formula, space group, case, experiment, method, remark, result
rhombohedral CaGa2Ge2As2, R-3m, -, -, r2SCAN+rVV10, -, magnetic moment per atom 0.0 μ_B/atom
tetragonal Ti2InN, P4/nmm, -, -, "r2SCAN, from the Fermi surface", -, directionally averaged Drude plasma energy 2.21 eV
orthorhombic Sc6Ag5, Immm, (013) face, -, r2SCAN, -, WF 3.1 eV
rhombohedral Cu3Au3Nb2Se8, R3m, temperature: 300, -, Boltzmann equation in r2SCAN, -, "lattice thermal conductivity (κxx + κyy + κzz)/3 at 300 K (r2SCAN, BTE) 0.57 W/m·K; smallest eigenvalue of the κL tensor at 300 K (r2SCAN-BTE) 0.54 W/m·K; highest-to-lowest directional ratio of lattice thermal conductivity κl at 300 K obtained by solving the BTE with r2SCAN force constants 1.20; mean fractional phonon linewidth at T = 300 K from r²SCAN Boltzmann transport calculations 4.50 %; relative coherence contribution to the lattice thermal conductivity at 300 K (BTE, r2SCAN) 14.80 %"
rhombohedral Mg5Zn3Se16, R-3, (01-12) face, -, r2SCAN, -, specific surface energy 0.3 J m-2
Bi2OF3, Pn-3m, -, -, r2SCAN+rVV10, -, formation energy -1.8 eV/atom
tetragonal Li2BeGeS4, I-4, -, -, r2SCAN, -, density ρ 2.53 g cm⁻³; energy above the convex hull of competing phases -13 meV atom⁻¹; E_coh 3.92 eV/atom
KSbS2, C2/c, -, "density 3.26 g/cm³ (monoclinic, X-ray density)", r2SCAN+rVV10, -, density ρ 3.26 g cm⁻³; energy above the convex hull of competing phases -24 meV atom⁻¹; E_coh 3.34 eV/atom
hexagonal UNi3, P6_3/mmc, (10-11) face, -, r2SCAN, -, WF 4.0 eV
orthorhombic Mn5SiO12, Cmmm, -, -, r2SCAN+U, -, magnetic moment per atom 0.0 μ_B/atom
tetragonal ScZr4Os5, P4/m, (312) face, -, r2SCAN, -, specific surface energy 2.8 J m-2
cubic Y3ScO6, Ia-3, -, -, r2SCAN0, -, calculated minimum direct energy gap 6.43 eV; density ρ 4.84 g cm⁻³; energy above the convex hull of competing phases 30 meV atom⁻¹
trigonal MnAl2Sb2Te, P3m1, "gap: HSE06, wavelength: 248, thickness: 500", -, "an independent-particle absorption spectrum (r2SCAN+rVV10, shifted to HSE06's gap)", -, calculated energy of the absorption threshold above the fundamental gap 0.28 eV; refractive index n (λ = 248 nm) 2.55; birefringence at 248 nm 0.708
ZnGaAlSiN4, Pc, -, -, HSE06, -, calculated minimum direct energy gap 4.87 eV; calculated energy gap including spin-orbit interaction 4.75 eV
BaCeAs2, R-3m, "temperature: 600, bands: hse06, doping: 21", -, "Boltzmann transport at a constant relaxation time (r2SCAN's bands fitted to HSE06's, with spin-orbit coupling)", -, "S (p-type, 10²¹ cm⁻³, 600 K, constant τ) 148 uV/K; conductivity effective mass m*c at 600 K for a hole concentration of 10²¹ cm⁻³ 1.09 m₀; Fermi surface complexity factor at a hole concentration of 10²¹ cm⁻³ and 600 K 4.5; maximum p-type power factor at 600 K (τ = 10 fs) 56.4 μW/(cm K²); p-type PF_max (best axis, 600 K, τ = 10 fs) 66.6 μW/(cm K²); p-type PF_best/PF_worst at 600 K and the optimal doping for the best axis 1.3"
triclinic Rb6MnInO6, P-1, -, -, r2SCAN+U, without scattering by spins, "a-axis lattice thermal conductivity κ_lat at 300 K (r2SCAN+U, phonon BTE) 0.82 W/m·K; lattice contribution to the thermal conductivity along b at 300 K (Peierls–Boltzmann equation, r2SCAN with a Hubbard U correction) 0.57 W/m·K; κL along c at 300 K (r2SCAN+U, phonon BTE) 0.69 W/m·K; largest eigenvalue of κ_lat (r2SCAN+U, phonon BTE, T = 300 K) 0.92 W/m·K; average κL at 300 K without isotope scattering (r2SCAN+U, phonon BTE) 0.71 W/m·K"
tetragonal Sc5SiSe4, I4/m, -, -, isotropic Eliashberg theory in r2SCAN, -, "isotropic Eliashberg Tc (r2SCAN, SOC-corrected where applicable) 0.0 K"
monoclinic FeTlAlH6, C2/m, "(010) face, spin-unpolarized", -, r2SCAN+rVV10, -, specific surface energy 0.2 J m-2
monoclinic GeSi5As4, C2/m, -, -, HSE06, -, calculated band gap Eg 1.5 eV
orthorhombic RbLaSiO4, P2_12_12_1, temperature: 300, -, Boltzmann equation in the hybrid HSE06, -, "average κL at 300 K (HSE06, BTE) 1.67 W/m·K; min. principal κL (300 K, BTE, HSE06) 1.45 W/m·K; ratio of maximum to minimum directional lattice thermal conductivity at 300 K from the Boltzmann transport equation with HSE06 1.27; average phonon linewidth-to-frequency ratio at 300 K from the Boltzmann transport equation with HSE06 2.50 %; coherence (tunnelling) conductivity normalised to total κL at 300 K (HSE06 + BTE) 20.00 %"
triclinic SiSF8, P1, -, -, r2SCAN+rVV10, -, volume per atom 13 A^3/atom
LiVMoO6, R3, -, -, r2SCAN+rVV10, -, magnetic moment per atom 0.0 μ_B/atom
cubic MgSc2O4, Fd-3m, -, -, TASK, -, calculated direct–fundamental bandgap difference (TASK) 0.00 eV
Cu2Ge2Te3, R-3m, -, -, r2SCAN, -, G 24 GPa; Young's modulus of elasticity 64 GPa